amorphous In-Ga oxide (In:Ga = 1:1), Ga atom (bonded to 4 O; 2.84 Å from the defect) at interstitial H (charge -1; as H on metal; nearest metals In at 1.7 Å, Ga at 2.7 Å, In at 2.8 Å, Ga at 2.8 Å and Ga at 3.4 Å)
functional: LAK on r2SCAN geometries
remark: such values missed their lab check; a learned potential made the glass; usually not the lowest form at this charge
⁷¹Ga C_Q: -12.8 MHz

Co diffusion along the coincidence interface of Ru(0001) with β-Si3N4(0001), near-coincidence 25:3 cell, rotated through 30°, Si₃N₄ layer under 2.6% and 2.6% in-plane strain
functional: RPBE
remark: the same calculation in r2SCAN missed its lab check; an idealized interface
ΔE_sub of Co relative to the most stable Co state there: 0.00 eV
relative energy of the substitutional Co–vacancy pair on Ru sites, referenced to the most stable Co state there: 1.07 eV
relative stability of the Co interstitial/interstitialcy (energy above the lowest-energy Co state there): 1.38 eV

single Co adatom on the Ru(0001) surface whose outermost layer is one-quarter Au
functional: r2SCAN+rVV10
remark: the slab's magnetism may be an artefact; the added element's arrangement is assumed
adatom–Ru bond length (shortest) at the lowest-barrier diffusion transition state: 2.32 Å
z_TS − z_top(clean) for the lowest-barrier hop: 1.77 Å
Bader charge in the transition state (TS) of the easiest hop: 0.35 e
absolute Hirshfeld spin moment of the adatom at the saddle point of the easiest hop: 2.24 μ_B

hexagonal GaN, defect pair of B substituting for Ga and Fe substituting for Ga, charge -1, spin 2, about C1 symmetry, nucleus: Ga with 4 N at 1.91 to 1.97 Å, 3.23 Å from the atom with the most spin, mean of 2 alike
functional: PBEsol on HSE06 geometries
C_Q(⁶⁹Ga): -11.2 MHz
net spin within the atom's Voronoi cell: 0.009 electrons

Ga₂O₃ (amorphous), O atom (bonded to 3 Ga; 2.57 Å from the defect) at an O vacancy (charge 0; the missing O was bonded to 3 Ga; nearest metals Ga at 2.1 Å, Ga at 2.1 Å, Ga at 2.3 Å, Ga at 3.0 Å and Ga at 3.2 Å)
functional: LAK on r2SCAN geometries
remark: such values missed their lab check; a learned potential made the glass
¹⁷O quadrupole coupling constant (C_Q): 6.71 MHz

a single Ta adatom on W(110) under 1.5% of biaxial tension
functional: RPBE
remark: the same calculation in r2SCAN+rVV10 missed its lab check on metal adatoms
adatom adsorption energy, E_ads = E(slab+atom) − E(slab) − E(atom): -6.863 eV

Co(CO)3(NO) adsorbed on Si-terminated CoSi2(111) precovered with 3.6 CO per nm², 1.12 nm² cell
functional: rev-vdW-DF2
remark: this method missed its lab check on clean surfaces; it binds differently on the clean surface
change in adsorbate binding energy from the clean surface (positive = weakened, negative = strengthened): -0.17 eV

perovskite cell of 8 CaTiO₃ units with co-substitution of 3 Ca by Nd and 3 Ti by Al, single SQS, relaxed to zero stress
functional: r2SCAN+rVV10
remark: not checked against measurements; the perovskite cell's tilts and polarity may come from its cation order
relative energy ΔE referenced to 0.625 perovskite CaTiO₃ and 0.375 perovskite NdAlO₃: 55.5 meV per formula unit

hydroxylated α-Al₂O₃(0001) surface with 15.3 bridging OH groups per nm², band of the bend of OH bonded to two Al (the 3rd highest in wavenumber of 3 such; 2 modes per cell) at the reacting site after the step O-H* + SiPh(OMe)3 → O-SiPh(OMe)2* + MeOH, simulation cell of 1.4 nm²
functional: rev-vdW-DF2
remark: not checked against measurements; the product may have lower forms
out-of-plane IR intensity per cell: 8.2 km/mol

SiO₂ film on (11-20)-oriented 4H-SiC, O atom (bonded to 2 Si at 1.62 to 1.65 Å with an angle of 118°; 4.5 Å from the defect's centre; 0.5 Å into the amorphous SiO2 from the interface) at an O vacancy (charge 0; 1.7 Å into the amorphous SiO2 from the interface) in a stack
functional: HSE06
remark: one small model of the interface
net charge on O from ground-state IAO population analysis: -0.90 e

asymmetric high-angle Σ27 GB in fcc Ir (35.4°) with (1 -4 1) and (-11 -4 5) terminating planes and interstitial C, site 76 of 148, sorted from most to least stable with an ML potential, 1.06 solute atoms nm⁻²
functional: r2SCAN
remark: the solute changed the boundary's structure
shortest C-Ir contact: 1.93 Å
QTAIM (Bader) atomic charge of the C solute: -0.47 e
volume of the Voronoi polyhedron around the C solute: 11.1 Å^3

bare monoclinic HfO₂(001) substrate, ordered monolayer of the carboxylic acid C13H23F3O2 (R-COOH → RCOO* + H*, R = 12,12,12-trifluorododecyl, H* on a surface anion), surface density 2.53 molecules per nm², 2 in each cell
functional: BEEF-vdW on rev-vdW-DF2 geometries
remark: not checked against measurements; the surface may rebuild to a lower form; includes a rearrangement of the surface
average reaction energy per adsorbate (uncoated surface and gas as reference, negative = favourable): -2.87 eV

reaction Al(Me-amd)I* → Al(Me-amd)* + I* on Al/Cu-terminated θ-CuAl2(101), Me-amd: N,N'-dimethylacetamidinate
functional: harmonic transition-state theory on r2SCAN+rVV10//rev-vdW-DF2
remark: the same calculation in rev-vdW-DF2 missed its lab check on barriers
log10 of the rate constant of the forward reaction in s⁻¹ at 200 °C: 11.7
log10 of the rate constant of the forward reaction in s⁻¹ at 300 °C: 12.1
log10 of the rate constant of the forward reaction in s⁻¹ at 400 °C: 12.4
log10 of the backward rate constant in site⁻¹ s⁻¹ at 300 °C and unit coverages: 10.6

an O vacancy near the interface of Al2SiO5 on GaN(0001), 1.1 Å into the amorphous Al2SiO5 from interface 2, the N face, (000-1), of GaN against Al2SiO5, at a site bonded to 2 Al + 1 Si
functional: HSE06
remark: one site in one model
total spin moment in charge state +2: 0.00 μ_B
shortest Al-Al distance across the vacancy in charge state +2: 3.24 Å

amorphous SiO₂ with a surface OH concentration of 4.1 per nm², reaction O-H* + O-WCl5* → (O)2WCl4* + HCl (later ligand exchange; following O-H* + WCl6 → O-WCl5* + HCl; the grafted W is bonded to one O of the surface), surface supercell of 1.45 nm²
functional: transition-state theory on ωB97M-V//r2SCAN+rVV10
remark: r2SCAN+rVV10 missed its lab check on barriers; may be largely strain; one patch of a glass that a learned potential made
base-10 logarithm of the barrier-crossing rate constant in s⁻¹ at 100 °C: -12.6
base-10 logarithm of the barrier-crossing rate constant in s⁻¹ at 200 °C: -7.4
base-10 logarithm of the barrier-crossing rate constant in s⁻¹ at 300 °C: -4.1
base-10 logarithm of the barrier-crossing rate constant in s⁻¹ at 400 °C: -1.7

4H-SiC, defect pair of Cl substituting for C and Ti substituting for Si, 4H polytype, charge +2, spin 1/2, on the quasi-cubic site of C and the quasi-cubic site of Si, about Cs symmetry, nucleus: Ti with 4 C at 1.96 to 2.34 Å, 1 Cl at 2.42 Å and 1 Si at 2.62 Å, part of the defect and with the most spin
functional: r2SCAN on HSE06 geometries
remark: not checked against measurements
e²qQ/h of ⁴⁷Ti: 52.7 MHz